formula & symmetry & case & theory & result \\
\hline
Y6O & P-31m & on the lattice of Sc6O & TPSS & density of states within about 0.2 eV of the Fermi energy 1.083 states/eV per atom \\
stannite Ag₂ZnSnS₄ & - & under biaxial strain of +1.5% in the (001) plane & PET-OMAD-S (machine-learned potential) & average volume per atom 22.5 Å³ per atom \\
La₂PtZn & Amm2, #38 & - & r2SCAN+SOC & density of states within about 0.2 eV of the Fermi energy 0.857 states/eV per atom; average Fermi velocity 2.894 10⁵ m/s \\
ZnSiN₂ & R3̄m, #166 & +1.5% [0001] uniaxial strain, lateral dimensions fixed & HSE06 & calculated band-gap energy 3.65 eV \\